First-principles data

polar Pca2₁ HfO2 with cation-site fractions of 6.25% Y and 3.12% Mo, fully relaxed, single Hf29Y2MoO64 SQS
functional: r2SCAN+rVV10
mean Born charge of yttrium: 4.02 e
mean Born charge of hafnium: 5.22 e
mean Born charge of molybdenum: 6.28 e
mean Born charge of oxygen: -2.59 e